Calculated properties

hydroxylated wurtzite ZnO(0001) (5.6 bridging OH/nm²), surface Zn atom (bonded to 3 O, and to N of the adsorbate; 1.0 Å below the adsorbate-free surface's top heavy atom) beside the adsorbed product of the step O-H* + Ta(NMe2)5 → O-Ta(NMe2)4* + HNMe2, coverage = 0.92/nm2
functional: HSE06 ΔSCF on r2SCAN+rVV10 geometries
remark: its lab check passed, but had no case like this; the slab has an unscreened polarization field; the slab's own field lowers the top's lines by roughly 0.2 eV against the substrate's; the product may have lower forms
Zn 2p3/2 relative binding energy (substrate line set to zero): 0.04 eV